DFT results

transition state 1 of the SiH$_{2}$(OH)-SnH$_{3}$ + OH⁻ reaction in water (Si–Sn scission, cluster model of SiGeSn) (3 further explicit waters, etchant at 1 mol/L, associative path; at this point: Si-O forms and H transfer) was studied in B3LYP-D4/C-PCM, where its Si-Sn distance (bond to the leaving group) equals 2.573 Å, its magnitude of the imaginary frequency equals 146 cm-1, its Si-O distance (forming bond) equals 2.441 Å and its angle between the forming bond and the bond to the leaving group equals 80 degrees.

the aqueous equilibrium [RuF(OH)(H2O)4]²⁺ ⇌ [RuF(OH)2(H2O)3]⁺ + H⁺ was studied in r2SCAN-D4/SMD//B3LYP-D4 with 12 explicit outer waters (remark: the same calculation in ωB97M-V/SMD missed its lab check; the method's mean absolute error on like measurements is 2.6 log units), where its pKa at 25 °C equals -2.3.

Within RPBE+D4, Cl solute at the Ir(111)∥BLG coincidence-lattice interface (1 solute atom/0.83 nm², supercell matching 13:16 surface cells, rotation θ = 13.9°, ε(graphene) = -0.5%, -0.5%) (remark: the same calculation in r2SCAN missed its lab check; an idealized interface, with no sites tried inside the graphene) is found to have a Rice-Wang change in the work of separation per solute atom (negative if embrittling) (solute on the graphene fracture surface) of 0.49 eV.

Within ωB97X-D3(BJ), gaseous CI2 (name: diiodomethylene) is found to have a Hirshfeld charge on the C atom of -0.14 e and a Hirshfeld charge on each I atom of 0.07 e.

Within r2SCAN+rVV10, a substrate-free ZrO$_{2}$ film 5 cation layers thick, cut parallel to the (111) plane of the monoclinic P21/c crystal (after adsorption of 5 H$_{2}$O per 49 Å² on each of the two surfaces) (remark: this method missed its lab check) is found to have a surface energy (mean of both faces, relative to the crystal and free H2O at 0 K) of -0.4 J/m² and an energy change from the bare film (per H2O taken up, negative if favorable) of -1.237 eV.

Within ωB97M-V//r2SCAN+rVV10, the reaction O-H* + Ta(NtBu)(NMe2)3 → O-Ta(NtBu)(NMe2)2* + HNMe2 (Ta(NtBu)(NMe2)3 = (tert-butylimido)tris(dimethylamido)tantalum) on a-SiO$_{2}$ (4.1 OH/nm²) (simulation cell cross-section 1.45 nm²) (remark: r2SCAN+rVV10 missed its lab check on barriers; a lower path may exist; one patch of a glass that a learned potential made; the saddle may be that of another motion; the slab has a lower form) is found to have an activation barrier (from the adsorbed state) of 0.13 eV and a transition-state energy (relative to the separated reactants) of -1.25 eV.

the gas-phase dissociation EtOH → CH3CHOH + H (parent molecule: ethanol) was studied in ωB97M-V//ωB97X-D3(BJ) (remark: not checked against measurements), where its bond dissociation energy at 0 K equals 3.98 eV.

InGaZnO$_{4}$ (space group R3m) doped with 1.4×10²¹ cm⁻³ Si on 11.1% of the In sites (host crystal with unmixed Ga and Zn layers at its undoped r2SCAN lattice constants, regularly spaced neutral dopants, without spin-orbit effects) was studied in LAK on r2SCAN geometries (remark: not checked against measurements), where its dopant scattering potential for electrons (rms matrix element times cell volume, between states 0.73 Å⁻¹ apart and 1.51 eV from the band edge) equals 45 eV Å³.